DFT results

At the HSE06 ΔSCF on r2SCAN+rVV10 geometries level, a C atom (in C7H12HfN; bonded to H, 2 C and Hf; one of 5 alike) of the adsorbed product of the step O-Hf(C5H5)(NMe2)2* + H2 → O-HfH(C5H5)(NMe2)* + HNMe2 (earlier: HfCp(NMe2)3 binds at O-H and loses NMe2 as HNMe2) on hydroxylated α-cristobalite SiO2(101) (single silanols, 4.9 OH/nm²) (areal coverage of 0.61 per square nanometer) (remark: not checked against measurements; the product may have lower forms) shows a C 1s ΔBE relative to C bound to H, 2 C and Hf in gaseous CpHf[N(CH3)2]3 of 0.41 eV.